SeTeZr [R3m]
functional: DFT (PBE)
mean Fermi speed: 2.256 10⁵ m/s

CoMo [Pm-3m]
functional: DFT (PBEsol)
remark: not the ground state; doubtful
mean Fermi speed: 3.008 10⁵ m/s

hcp ruthenium metal
functional: r2SCAN meta-GGA
mean Fermi speed: 7.074 10⁵ m/s

CeS [Fm-3m]
functional: MS2
mean Fermi speed: 1.492 10⁵ m/s
modulus of rigidity (Hill average): 51.09 GPa
Young's modulus E in the Hill approximation: 129.9 GPa
C<sub>11</sub>: 256.2 GPa
C<sub>12</sub>: 14.14 GPa
C<sub>44</sub>: 26.14 GPa

WNb2 [P-3m1], +1% biaxial strain in the (0001) plane
functional: DFT (PBEsol)
remark: doubtful
mean Fermi speed: 5.022 10⁵ m/s

L11 CuNi, under uniaxial strain of -0.8% in the [1-100] direction
functional: DFT (PBEsol)
mean Fermi speed: 3.505 10⁵ m/s
strain-induced change in total energy: 0.567 meV per atom
uniaxial stress σ (positive in tension): -2.233 GPa

Heusler FeCo2In [Fm-3m]
functional: DFT (PBE)
mean Fermi speed: 5.053 10⁵ m/s
largest local magnetic moment (spin contribution): 2.818 μB

BrO<sub>2</sub>Sb [P4/mmm]
functional: r2SCAN meta-GGA
mean Fermi speed: 2.304 10⁵ m/s

RuAg2 [Fm-3m]
functional: DFT (PBEsol)
remark: doubtful
mean Fermi speed: 2.392 10⁵ m/s

rock-salt titanium mononitride
functional: DFT (PBE)
remark: doubtful
mean Fermi speed: 7.024 10⁵ m/s

CsCl-type AlIr
functional: DFT-LDA
mean Fermi speed: 4.674 10⁵ m/s

AsClHg<sub>2</sub> [R3m]
functional: r2SCAN+D3(BJ)
remark: doubtful
mean Fermi speed: 3.300 10⁵ m/s

hcp Mg [P63/mmc]
functional: DFT (PBEsol)
remark: doubtful
mean Fermi speed: 9.237 10⁵ m/s

nickel(II) selenide [P4<sub>2</sub>/mmc]
functional: r2SCAN meta-GGA
mean Fermi speed: 1.589 10⁵ m/s

Al2AsP [Imm2]
functional: DFT (PBEsol)
remark: doubtful
mean Fermi speed: 9.110 10⁵ m/s

CoFeSe<sub>2</sub> [P-4m2]
functional: rev-vdW-DF2
mean Fermi speed: 3.450 10⁵ m/s

copper(I) aluminate [P3m1]
functional: DFT (PBEsol)
mean Fermi speed: 1.150 10⁵ m/s

HfN<sub>2</sub>Ru [P3m1], using the HfNbN<sub>2</sub> cell parameters
functional: DFT (PBE)
mean Fermi speed: 2.284 10⁵ m/s

L12 trinickel silicide, at 10 GPa
functional: r2SCAN meta-GGA
mean Fermi speed: 1.772 10⁵ m/s

GaIr<sub>2</sub>Pb [P-6m2]
functional: DFT (PBEsol)
mean Fermi speed: 4.454 10⁵ m/s

AgCoZn<sub>2</sub> [P4/mmm], (001)-plane biaxial strain: -0.5%
functional: r2SCAN meta-GGA
mean Fermi speed: 5.048 10⁵ m/s

hafnium mononitride [P6<sub>3</sub>/mmc], (0001)-plane biaxial strain: -1%
functional: DFT (PBEsol)
remark: doubtful
mean Fermi speed: 5.097 10⁵ m/s

NiPd [Pm-3m], at 1.5 GPa
functional: PW91
mean Fermi speed: 3.051 10⁵ m/s
spin polarization around the Fermi energy: -37.17 %
largest local magnetic moment (spin contribution): 0.640 μB

AgCu<sub>2</sub>Ni [P4mm]
functional: r2SCAN meta-GGA
mean Fermi speed: 5.265 10⁵ m/s

CsCl-type FeTi
functional: DFT (PBE)
mean Fermi speed: 4.199 10⁵ m/s
free-carrier plasma energy averaged over all directions: 3.610 eV
orientation-averaged ρλ product: 20.83 10⁻¹⁶ Ω m²

ordered Hf<sub>0.5</sub>Zr<sub>0.5</sub>N [P-6m2]
functional: LAK
remark: doubtful
mean Fermi speed: 4.609 10⁵ m/s

B2 TiNi [Pm-3m]
functional: revPBE
remark: doubtful
mean Fermi speed: 3.300 10⁵ m/s

TiS [P-6m2]
functional: DFT (PBEsol)
mean Fermi speed: 2.505 10⁵ m/s
ΔE (vs. R-3m phase): -151.3 meV per atom

L12 Pt<sub>3</sub>Sc
functional: DFT-LDA
remark: doubtful
mean Fermi speed: 4.037 10⁵ m/s

Cu3Sn [P-3m1], at 2 GPa
functional: DFT-LDA
remark: doubtful
mean Fermi speed: 9.349 10⁵ m/s

delafossite CoO<sub>2</sub>Pt, under uniaxial strain of -4.5% in the [11-20] direction
functional: DFT (PBEsol)
remark: doubtful: two programs disagree under PBEsol
mean Fermi speed: 5.135 10⁵ m/s

CeSb [Fm-3m]
functional: DFT-LDA
mean Fermi speed: 0.458 10⁵ m/s
largest local magnetic moment (spin contribution): 1.097 μB
experimental value: ordered moment = 2.06 μB (NaCl structure, for Ce)